Simulation summary

wurtzite GaN (P63mc), Li on Ga's site, net spin 2 μB at charge 0 and 1 μB at charge -1 by HSE06 (remark: from an extrapolated curve; such values missed their lab check) => reorganization energy in charge state 0, from the optimized geometry of charge state -1 0.48 eV, S (q = 0, from the q = -1 geometry) 12
4H-SiC (P6₃mc), Mg–vacancy complex (Mg_Si–Va_C), C on h and Si on k, m = 1 μB at charge -1, m = 0 μB at charge -2, q = -1 in a metastable configuration by HSE06 (remark: such values missed their lab check) => reorganization energy in charge state -1, from the optimized geometry of charge state -2 0.46 eV, S (q = -1, from the q = -2 geometry) 9.4, effective vibrational energy ħΩ of the charge -1 state along the -1/-2 configuration coordinate 43 meV, reorganization energy in charge state -2, from the optimized geometry of charge state -1 0.40 eV, S (q = -2, from the q = -1 geometry) 7.9, effective vibrational energy ħΩ of the charge -2 state along the -1/-2 configuration coordinate 43 meV
monoclinic HfO₂, substitutional Co impurity at the Hf site (Co_Hf), spin state with total moment 3 μB for defect charge +2 and 2 μB for defect charge +1, metastable form of the defect at charge +2 by r2SCAN (remark: the same atoms are lower as another defect; the spin is unsure; one charge would lose its carrier to a band; from an extrapolated curve; such values missed their lab check) => reorganization energy in charge state +2, from the optimized geometry of charge state +1 0.54 eV, S (q = +2, from the q = +1 geometry) 15
Si, Pt–Na complex (Pt_Si–Naᵢ), overall spin moment 0 μB when the defect charge is +1, 1 μB when it is 0 by r2SCAN (remark: the spin is unsure; such values missed their lab check) => reorganization energy in charge state +1, from the optimized geometry of charge state 0 0.13 eV, S (q = +1, from the q = 0 geometry) 6.8, effective vibrational energy ħΩ of the charge +1 state along the +1/0 configuration coordinate 19 meV, reorganization energy in charge state 0, from the optimized geometry of charge state +1 0.11 eV, S (q = 0, from the q = +1 geometry) 8.6, effective vibrational energy ħΩ of the charge 0 state along the +1/0 configuration coordinate 13 meV
quartz (SiO₂) (P3₂21), vacant Si site (Va_Si), overall spin moment 0 μB when the defect charge is -2, 1 μB when it is -3 by HISS (remark: a lower electronic state was found; an unsure charge correction; such values missed their lab check) => reorganization energy in charge state -2, from the optimized geometry of charge state -3 4.34 eV
β-Si3N4 (P63/m), Ge on Si's site next to a vacancy of N, on the N site with 3 Si neighbours at a mean 1.73 Å, net spin 0 μB at charge +3 and 1 μB at charge +2 by HISS (remark: one charge is never the lowest (negative U); such values missed their lab check) => reorganization energy in charge state +3, from the optimized geometry of charge state +2 1.73 eV, reorganization energy in charge state +2, from the optimized geometry of charge state +3 2.28 eV
α-Al₂O₃ (R3̄c), C interstitial (Cᵢ), spin state with total moment 0 μB for defect charge +2 and 1 μB for defect charge +1, metastable form of the defect at charge +2 by HSE06 (remark: the same atoms are lower as another defect; one charge is never the lowest (negative U); such values missed their lab check) => reorganization energy in charge state +2, from the optimized geometry of charge state +1 1.94 eV, S (q = +2, from the q = +1 geometry) 24, effective vibrational energy ħΩ of the charge +2 state along the +2/+1 configuration coordinate 77 meV, effective vibrational energy ħΩ of the charge +1 state along the +2/+1 configuration coordinate 57 meV, 0 K emission peak width (FWHM) for capture of a VBM hole by the +1 charge state 0.58 eV
InGaZnO₄ (P2/m), substitutional Sb impurity at the Ga site (Sb_Ga), cation-ordered structure, total magnetic moment 0 μB for q = +2 and 1 μB for q = +1 by HSE06 (remark: one charge is never the lowest (negative U); such values missed their lab check) => reorganization energy in charge state +2, from the optimized geometry of charge state +1 1.32 eV, S (q = +2, from the q = +1 geometry) 39, effective vibrational energy ħΩ of the charge +2 state along the +2/+1 configuration coordinate 30 meV, effective vibrational energy ħΩ of the charge +1 state along the +2/+1 configuration coordinate 25 meV, 0 K emission peak width (FWHM) for capture of a VBM hole by the +1 charge state 0.54 eV